Simulation summary

With r2SCAN + SOC, we obtain for tetragonal ordered Hf₀.₅Ti₀.₅Au₂ (space group P4/mmm) an orbital moment of Hf for c-axis magnetisation of 0.002 μB, an orbital moment of Ti for c-axis magnetisation of 0.062 μB and a local orbital moment on Ti for spin quantisation along the a axis of 0.010 μB.